DFT results

Q: What does r2SCAN give for amorphous Sb18Ge15Se67 (remark: a learned potential made the glass)?
A: The static dielectric constant is 14.9.

Q: What does r2SCAN give for Fe₇₆Zr₁₁B₁₃ metallic glass (remark: a learned potential made the glass)?
A: The density is 7.303 g/cm³, the mean coordination is 12.2, the mean bond length is 2.585 Å and the formation energy is 0.0288 eV/atom.

Task: estimate the r2SCAN with HSE06's shift result for a-In₁₇Sb₃₆Te₄₇ (remark: a learned potential made the glass; this method failed a lab check: Tauc gap, between like materials).
Answer: calculated Tauc gap 0.455 eV

Q: What does r2SCAN with HSE06's shift give for amorphous Si60Ca20Zr20 oxide (remark: a learned potential made the glass)?
A: The calculated Tauc gap is 5.98 eV and the refractive index at 633 nm is 1.684.

Task: estimate the r2SCAN with HSE06's shift result for a-(In₂O₃)₀.₇₅₄(SnO₂)₀.₂₄₆ (remark: a learned potential made the glass).
Answer: refractive index at 633 nm 2.163

Task: estimate the r2SCAN result for a-Si₀.₈₃Zr₀.₁₇O₁.₁₇₂N₀.₅₅₂ (remark: a learned potential made the glass).
Answer: static dielectric constant 7.05

Task: estimate the r2SCAN+rVV10 result for amorphous Ga60Al22Sn18 oxide (remark: a learned potential made the glass).
Answer: density 5.213 g/cm³, Young's modulus 135 GPa, mean coordination of the cations 4.89, mean bond length 1.917 Å and formation energy -2.21 eV/atom

Task: estimate the r2SCAN with HSE06's shift result for amorphous Sb20Ge10Te48Se22 (remark: a learned potential made the glass).
Answer: refractive index at 1550 nm 4.047